First-principles data

[r2SCAN meta-GGA] cubic InP (F-43m), Be-vacancy pair (Be_In–V_P), charge state 0, Cs symmetry: mean Be–P distance over 3 neighbors of the defect Be atom in a 64-site cell with one k-point = 2.171 Å, net spin magnetic moment = 0 μ_B